First-principles data

| Formula | Symmetry | System | Theory | Remark | Result | experiment |
|---|---|---|---|---|---|---|
| LiBS₂ (lithium metathioborate) | I-42d | - | DFT (PBEsol) | - | theoretical smallest direct gap 2.345 eV | - |
| GeSc₂TiO₆ | R3 | - | DFT-LDA | doubtful | mean electron effective mass 2.41 electron masses | - |
| TiMo₂PtS₈ | P3m1 | (0001) plane strained biaxially by -2% | GFN1-xTB (tight binding) | doubtful: it relaxed to a cell whose proportions differ from the given one's by over 8% | volume 16.8 Å³ per atom | - |
| B₃SbN₂As₂ | P3m1 | constrained to the B₃AlN₂As₂ lattice | GFN1-xTB (tight binding) | - | theoretical band gap 0.00 eV | - |
| IrCoGeSi | P2₁ | +2% axial strain along [001] at fixed cross-section | DFT (r2SCAN) | - | energy relative to the unstrained cell 2.297 meV/atom; uniaxial stress, positive in tension 2.921 GPa | - |
| CdSnSiGeO7 | P1 | - | PBE0@PBE | - | theoretical band gap 4.58 eV | - |
| Ba₄ScSbTa₂O₁₂ | P4/mmm | +1% uniaxial strain parallel to [110] | DFT (r2SCAN) | - | density of states within about 0.4 eV of the Fermi level 0.127 states/eV per atom | - |
| ordered Ga₀.₅Al₁.₅O₃ | R3 | +3% uniaxial strain parallel to [0001] | DFT (PBEsol) | - | energy relative to the unstrained cell 9.015 meV/atom; uniaxial stress, positive in tension 11.29 GPa | - |
| Au (gold) | - | - | DFT (PBEsol) | - | density of states within about 0.2 eV of the Fermi level 0.284 states/eV per atom; mean Fermi velocity 13.35 10⁵ m/s | - |
| Co₂OSeI₂ | P4mm | - | DFT (PBE) | - | spin polarisation near the Fermi level -51.55 %; largest spin moment on one atom 0.918 μB | - |
| MoCr₃ | Cmmm | +3% uniaxial strain parallel to [010] | DFT (PBEsol) | - | longest distance from Cr to its first shell of neighbours 3.014 Å; mean transverse strain -0.863 % | - |
| HfTaN₂ | P-6m2 | +0.5% uniaxial strain parallel to [0001] | DFT (PBEsol) | - | density of states within about 0.2 eV of the Fermi level 0.314 states/eV per atom; mean Fermi velocity 4.995 10⁵ m/s; energy relative to the unstrained cell 0.413 meV/atom; uniaxial stress, positive in tension 2.631 GPa | - |
| SrHfMoO₆ | F-43m | - | DFT (PBE) | doubtful | mean electron effective mass 0.46 electron masses | - |
| CoF₂ (cobalt difluoride) | - | two-dimensional (2D) nanosheet | DFT (PBE) | - | ionization potential 5.98 eV | - |
| Ti₂TaNbO₈ | C2/m | - | DFT (PBE) | - | net magnetic moment 0.12 μB per atom | - |
| Ge₂ZrNbO₆ | P4/mmm | - | SevenNet-l3i5 (machine-learned potential) | - | lowest optical phonon at the zone centre (negative if imaginary) -270.2 cm⁻¹ | - |
| Rb₄CrPtF₁₂ | R-3m | constrained to the K₄CrPtF₁₂ lattice | hybrid DFT (HSE06) | - | theoretical band gap 0.00 eV | - |
| NaZnHI₂ | Pmmm | - | HSE06@PBE | - | theoretical smallest direct gap 1.896 eV | - |
| Ga₂AlPAs₂ | I-4m2 | (001) plane strained biaxially by +1% | optB88-vdW | - | energy relative to the unstrained cell 1.575 meV/atom; mean in-plane stress, positive in tension 1.090 GPa | - |
| Co₂Pd | P-3m1 | (0001) plane strained biaxially by -3% | DFT (PBEsol) | - | net magnetic moment 1.21 μB per atom | - |
| Sc₅RuN₆ | P-3m1 | - | PET-OMat-S (machine-learned potential) | - | lowest optical phonon at the zone centre (negative if imaginary) 98.02 cm⁻¹ | - |
| HfS2 | - | sheet, +2.25% biaxial strain in its plane | hybrid DFT (HSE06) | - | electron affinity 4.76 eV | - |
| KCdF₃ (potassium cadmium trifluoride) | Pm-3m | constrained to the KZnF₃ lattice | DFT (PBE) | - | lowest optical phonon at the zone centre (negative if imaginary) -126.1 cm⁻¹; mean electronic relative permittivity 2.381; long-wavelength refractive index (mean over directions) 1.543; birefringence (extraordinary less ordinary index) 0.000 | unstrained KCdF3 (Pnma): refractive index = 1.46 (at 589 nm) |
| MnP-type platinum monosilicide | - | - | DFT (r2SCAN) | - | density of states within about 0.2 eV of the Fermi level 0.215 states/eV per atom; shear modulus (Hill average) 75.70 GPa; Young's modulus (Hill average) 200.3 GPa | - |